Crystal & Symmetry & Case & Functional & Remark & Isotropic ¹³⁹La hyperfine coupling a [MHz] & Axial ¹³⁹La hyperfine coupling b (A∥ = a + 2b) [MHz] \\
\hline
hexagonal La$_2$O$_3$ & No. 164 & V$_\text{O}$-V$_\text{O}$, charge -2, spin 1, on the O site with 6 La at a mean 2.73 Å and the O site with 4 La at a mean 2.39 Å, about Cs symmetry, nucleus: La with 6 O at 2.35 to 2.77 Å, 3.74 Å from the atom with the most spin & HSE06 & hardly checked against measurements for such a metal; the orbital term is left out, and may be large; the isotropic part lacks core polarization & 59.9 & 7.78 \\